Simulation summary

PBEsol gives tetragonal Hf1 O6 Sr2 Ti1 [#87] ((110) plane strained biaxially by +3%) a lattice parameter c of 8.291 angstrom, a D_calc of 6.266 g/cc, a ⟨dNN⟩ of 2.120 angstrom, a minimum first-shell distance around Sr of 2.642 angstrom, a maximum first-shell Sr–neighbour separation r_max of 3.193 angstrom and a perpendicular strain ε⊥ along the (110) normal of -1.547 %.
PBE predicts that rhombohedral As1 Ga5 N2 P2 [#160] (-1% uniaxial strain parallel to [0001]) has a lattice parameter a of 3.678 angstrom, a lattice parameter c of 44.97 angstrom, a D_calc of 4.856 g/cc, a ⟨dNN⟩ of 2.148 angstrom, a minimum first-shell distance around Ga of 1.945 angstrom and a maximum first-shell Ga–neighbour separation r_max of 2.448 angstrom.
r2SCAN gives monoclinic In1 N4 Sc2 Y1 [#10] a bulk elastic modulus of 190 GPa.
PBEsol predicts that HgZnS2 [P63mc] has a G_Hill of 22.60 GPa, an E_VRH of 60.93 GPa, a single-crystal elastic constant C11 of 92.16 GPa, a single-crystal elastic constant C12 of 51.38 GPa and a single-crystal elastic constant C13 of 48.67 GPa.
PBEsol gives tetragonal Ag3 I2 Na3 O2 [#115] ((001) plane strained biaxially by -1%) a perpendicular strain ε⊥ along the (001) normal of 1.067 %.
PBE gives rhombohedral As1 B2 N1 [#160] a lowest ω_opt(Γ) (< 0 if imaginary) of 229.7 cm⁻¹.
PBE gives omega-tungsten diboride ((10-10) plane strained biaxially by -0.5%) an average DOS within approximately ±0.4 eV of the Fermi level of 0.277 states/eV per atom, an E(ε) − E(0) of 1.132 meV per atom and a mean in-plane normal stress in the tension-positive convention of -3.790 GPa.
PBEsol predicts that ilmenite-type manganese metagermanate (-3.6% uniaxial strain parallel to [0001]) has a magnetic moment of 0.00 μ_B/atom.
PBEsol predicts that tetragonal WO3 (tungsten trioxide) [#129] (+2.25% uniaxial strain parallel to [001]) has a lowest ω_opt(Γ) (< 0 if imaginary) of -116.1 cm⁻¹.
HSE06@PBE predicts that tetragonal Bi1 O6 Sn2 Ta1 [#87] has a computed lowest direct bandgap of 2.692 eV.
Stillinger-Weber (force field) predicts that trigonal Cd3 S2 Se1 [#156] ((10-10) plane strained biaxially by -3%) has a V/N of 24.7 Å³ per atom.
vdW-DF gives orthorhombic Cu3 Ni1 [#67] a V/N of 12.3 Å³ per atom.
PBE+D3(BJ) predicts that orthorhombic CuSbTe2 (copper antimony ditelluride) [#62] (remark: doubtful: the gap is so narrow that the bands may be inverted) has a hole effective mass (harmonic mean over directions) of 0.538 m_e.
PBEsol gives monoclinic ordered Sn0.5Ge0.5Te [#12] (R-3m ordering) an energy relative to the ordered C2 structure of -6.127 meV per atom.
MACE-MPA-0 (machine-learned potential) predicts that layered perovskite Sr2RuO4 [I4/mmm] (-0.75% biaxial strain in the (001) plane) has an E(ε) − E(0) of 0.956 meV per atom and a mean in-plane normal stress in the tension-positive convention of -1.487 GPa.
SevenNet-0 (machine-learned potential) predicts that tetragonal Ba2 O6 Pb1 Zr1 [#123] has a bulk elastic modulus of 120 GPa.